Calculated properties

[GGA-PBEsol] cubic potassium sodium phosphide KNa₂P (Fm3̄m) (remark: doubtful): low-frequency dielectric constant = 18.0
[GGA-PBEsol] Mg3ZnS2Se2 (C2): low-frequency dielectric constant = 7.6
[r²SCAN] monoclinic Mg₂Si₂GeO₈ (C2): low-frequency dielectric constant = 9.3
[GGA-PBEsol] rhombohedral BiAlO₃: low-frequency dielectric constant = 54.0 [experiment: static permittivity = 94.2 (rhombohedral, ceramic, 298 K)]
[r²SCAN] trigonal Rb₂La₂SSe₃ (P3m1), constrained to the Cs₂La₂SSe₃ lattice: low-frequency dielectric constant = 13.2
[r²SCAN] CaSc2ZrO6 (R3), at 7.5 GPa: low-frequency dielectric constant = 15.7
[r²SCAN] rhombohedral BaSrICl₃ (R3m): low-frequency dielectric constant = 6.8
[GGA-PBEsol] cubic calcium zirconium oxide Ca₆ZrO₈ (Fm3̄m): low-frequency dielectric constant = 14.1